Simulation summary

With r2SCAN, we obtain for NbPd₁₂Cu₃ [P4/mmm] a wavelength (dip in reflectance) of 460 nm and a reflectance (dip in reflectance) of 55 %. Calculations on Ca₂NiRuGe₂ [P4̄m2] with r2SCAN yield a wavelength (dip in reflectance) of 470 nm and a reflectance (dip in reflectance) of 39 %. Calculations on Sc₆Ru₅Pd [Immm] with r2SCAN yield a wavelength (dip in reflectance) of 460 nm and a reflectance (dip in reflectance) of 38 %. With r2SCAN, we obtain for V₆Mo₅Ru [Immm] a wavelength (dip in reflectance) of 450 nm and a reflectance (dip in reflectance) of 56 %. With r2SCAN+rVV10, we obtain for Rb2AuCdO [P21/m] a wavelength (dip in reflectance) of 480 nm and a reflectance (dip in reflectance) of 23 %. Calculations on Ti₃Mn [Immm] with r2SCAN yield a wavelength (dip in reflectance) of 740 nm and a reflectance (dip in reflectance) of 53 %. Calculations on CaNi₂Zn₉ [P6/mmm] with r2SCAN yield a wavelength (dip in reflectance) of 650 nm and a reflectance (dip in reflectance) of 56 %. Calculations on Ti₅GaSb₂ [I4/mcm] with r2SCAN yield a wavelength (dip in reflectance) of 480 nm and a reflectance (dip in reflectance) of 41 %. With r2SCAN, we obtain for Cu2CdMnS4 [I-42m] a wavelength (dip in reflectance) of 690 nm and a reflectance (dip in reflectance) of 4 %. With r2SCAN, we obtain for SrCaRh2Si2 [P4mm] a wavelength (dip in reflectance) of 430 nm and a reflectance (dip in reflectance) of 31 %. Calculations on NbMoSi [Pnma] with r2SCAN yield a wavelength (dip in reflectance) of 410 nm and a reflectance (dip in reflectance) of 49 %. With r2SCAN, we obtain for La2Pd4InAl3 [P-4m2] a wavelength (dip in reflectance) of 410 nm and a reflectance (dip in reflectance) of 30 %. With r2SCAN, we obtain for ScHf3Cu2 [P4mm] a wavelength (dip in reflectance) of 610 nm and a reflectance (dip in reflectance) of 52 %. With r2SCAN+U, we obtain for Li₂TiV₃O₈ [R3̄m] a wavelength (dip in reflectance) of 630 nm and a reflectance (dip in reflectance) of 8 %. With r2SCAN+rVV10, we obtain for barium titanium selenide (BaTiSe₃) [C222₁] a wavelength (dip in reflectance) of 460 nm and a reflectance (dip in reflectance) of 30 %. With r2SCAN, we obtain for Chevrel-phase BiMo₆Se₈ a wavelength (dip in reflectance) of 670 nm and a reflectance (dip in reflectance) of 38 %.